Calculated properties

HSE06 hybrid DFT gives orthorhombic Na2Si5O11 (Cmc2_1) a calculated direct band gap of 6.78 eV.